* Cs2Li2SiSe4 (P-1): r²SCAN+rVV10 shifted to the HSE06 gap principal refractive index at 589 nm (19° from a) 2.11, refractive index at 589 nm for light polarized at 9° to b 2.15, index of refraction at 589 nm for light polarized 21° from the c-axis 2.16
* C5H9N9O2S (P-1): r²SCAN+rVV10 shifted to the HSE06 gap principal refractive index at 589 nm (43° from a) 1.53, index of refraction at 589 nm for light polarized 20° from the c-axis 1.86, refractive index at 589 nm for light polarized at 38° to b 2.00
* YZr9O20 (P1): r²SCAN shifted to the HSE06 gap index of refraction at 589 nm for light polarized 27° from the c-axis 2.26, principal refractive index at 589 nm (51° from a) 2.30, principal refractive index at 589 nm (39° from a) 2.57
* Sr2HoMoO6 (P21/c): r²SCAN+U shifted to the HSE06 gap refractive index approximately perpendicular to (001) at a wavelength of 589 nm 1.45, principal refractive index at 589 nm (9° from a) 1.80, refractive index n along [010] at λ = 589 nm 1.89
* BaSrSi (Pnma): r²SCAN shifted to the HSE06 gap index of refraction along a at a wavelength of 589 nm 3.52, refractive index n along [010] at λ = 589 nm 3.19, index of refraction for c-polarized light (589 nm) 4.10
* Ag2PdPt3S8 (P2/m): r²SCAN shifted to the HSE06 gap principal refractive index at 589 nm (5° from a) 3.62, refractive index approximately perpendicular to (001) at a wavelength of 589 nm 4.38, refractive index n along [010] at λ = 589 nm 4.16
* C13H11FO4 (P-1): r²SCAN+rVV10 shifted to the HSE06 gap index of refraction at 589 nm for light polarized 50° from the c-axis 1.55, index of refraction at 589 nm for light polarized 43° from the c-axis 1.80, refractive index at 589 nm for light polarized at 34° to b 2.09
* Ag2SeO4 (I-42m): r²SCAN shifted to the HSE06 gap refractive index at 589 nm (E ⊥ c) 1.93, index of refraction for c-polarized light (589 nm) 1.90
* Rb2MoO4 (Pnma): r²SCAN shifted to the HSE06 gap index of refraction along a at a wavelength of 589 nm 1.77, refractive index n along [010] at λ = 589 nm 1.76, index of refraction for c-polarized light (589 nm) 1.75
* CaLaCuGaO5 (Cm): r²SCAN shifted to the HSE06 gap refractive index n along [010] at λ = 589 nm 1.91, index of refraction for c-polarized light (589 nm) 2.16, refractive index n at 589 nm for polarisation normal to (100) 2.19
* BiCuGe2O6 (C2/c): r²SCAN shifted to the HSE06 gap principal refractive index at 589 nm (32° from a) 2.03, refractive index n along [010] at λ = 589 nm 2.13, index of refraction at 589 nm for light polarized 12° from the c-axis 2.17
* Ba2SnO2Se2 (I4/mmm): r²SCAN shifted to the HSE06 gap refractive index at 589 nm (E ⊥ c) 2.36, index of refraction for c-polarized light (589 nm) 2.70